First-principles data

| Compound | Space group | Functional | Result |
|---|---|---|---|
| LiInPaCl6 | P-31c | r²SCAN+rVV10 | average net Bader charge per Li atom 0.92 e; average net Bader charge per In atom 0.85 e; average net Bader charge per Pa atom 2.49 e; average net Bader charge per Cl atom -0.71 e |
| B4FeNb | Pbam, no. 55 | r²SCAN | electronic density of states at the Fermi level N(EF) 0.36 per eV per atom |
| P6Pd5Sr4Zn | Immm, no. 71 | r²SCAN | perceptual lightness L* 68; a* value 2; yellowness (b*) 0.00; CIELAB chroma C* 2 |
| NbRb3SeTe3 | R3m, no. 160 | r²SCAN+rVV10 | formation energy from the elements -1.0 eV atom⁻¹ |